Q: What does r2SCAN+rVV10 give for a single Pd adatom on a 1-ML pseudomorphic Pd film on Mo(110) (remark: not checked against measurements; the added element's arrangement is assumed)?
A: The hopping diffusion barrier in the easiest direction is 0.345 eV.

Task: estimate the r2SCAN ΔSCF on r2SCAN+rVV10 geometries result for a surface N atom (bonded to H and 3 Ga; level with the adsorbate-free surface's top heavy atom) beside reacted acetic acid (split into C2H3O2 (on Ga) and H (on N)) on clean GaN(10-10) surface (θ = 1.01 nm⁻²) (remark: its lab check passed, but had no case like this; other products may be lower).
Answer: core-level N 1s binding energy (from the vacuum level of the adsorbate-free surface, calibrated to one measured line) 402.91 eV, core-level N 1s binding-energy shift (relative to the substrate's own line) 1.12 eV, initial-state part of the N 1s shift (relative to the substrate's own line) 0.37 eV and final-state (screening) part of the N 1s shift (relative to the substrate's own line) 0.75 eV